When MgZn4Se3Te2 (space group Cm) (-2% biaxial strain in the (001) plane) is calculated with r²SCAN, the energy difference ΔE with respect to the unstrained lattice is 5.501 meV/atom and the mean biaxial stress (tension positive) is -1.735 GPa.
We ran MACE-MPA-0 (machine-learned potential) on cubic Ba$_2$FeInO$_6$ (space group Fm$\bar{3}$m) (remark: not the ground state) and found that its modulus of rigidity (Hill average) is 56.24 GPa, its E$_{VRH}$ is 144.3 GPa, its elastic stiffness coefficient c$_{11}$ is 183.2 GPa, its elastic stiffness coefficient c$_{12}$ is 74.44 GPa, its elastic stiffness coefficient c$_{44}$ is 57.52 GPa and its Poisson's ratio (Hill) is 0.283.
We ran r²SCAN+rVV10 on rhombohedral GeSi$_8$C (space group R3m) and found that its DOS within ~0.2 eV of E$_F$ is 0.048 states/eV per atom.
When La2CuSi3 (space group P-6m2) is calculated with PBEsol, the ρ$_0$ × λ (∥ c) is 76.19 10⁻¹⁶ Ω m².
We ran mBJ on tetragonal CuAl$_2$BiSe$_2$ (space group I$\bar{4}$m2) and found that its calculated band gap is 0.38 eV.
We ran HSE12s on tetragonal MoPt$_2$Au (space group P4/mmm) and found that its bulk modulus B$_0$ is 230 GPa.
We ran PBEsol on tetragonal YBaCuFeO$_5$ (space group P4mm) (remark: not the ground state) and found that its frequency of the lowest Γ-point optical mode (negative values denote imaginary frequencies) is 87.47 cm⁻¹.
When Zr2IrCo3 (space group R-3m) is calculated with r²SCAN, the V/N is 14.2 A^3/atom.
We ran GAM on cubic Ta$_2$CrCo (space group Fm$\bar{3}$m) (remark: without LO-TO splitting) and found that its ω$_{max}$(Γ) is 275 cm⁻¹.
We ran HSE06 on Nb2NiAl3 (space group R-3m) and found that its bulk modulus B$_0$ is 171 GPa.
When MoSi (space group Pm-3m) is calculated with GW (G₀W₀@PBE), the calculated band gap is 0.00 eV.
We ran PBEsol on matlockite-type BaFCl (space group P4/nmm) (under +1.2% shear between [001] and [110]) (remark: without LO-TO splitting) and found that its ω$_{max}$(Γ) is 283 cm⁻¹.
We ran HSE06 on cubic TiNi$_2$Pb (space group Fm$\bar{3}$m) and found that its elastic stiffness coefficient c$_{44}$ is 64.89 GPa and its Poisson's ratio (Hill) is 0.382.
We ran mBEEF on tetragonal TaNb$_2$Sb$_3$ (space group I4$_1$md) and found that its formation energy from the elements is -0.16 eV atom⁻¹.
When GeGaSbSe (space group P3m1) is calculated with LDA (remark: doubtful: it relaxed to a cell whose proportions differ from the given one's by over 8%), the V/N is 25.7 A^3/atom.
When orthorhombic Cu$_2$HgPbSe$_2$Te$_2$ (space group Fmm2) is calculated with r²SCAN, the DOS within ~0.2 eV of E$_F$ is 0.274 states/eV per atom.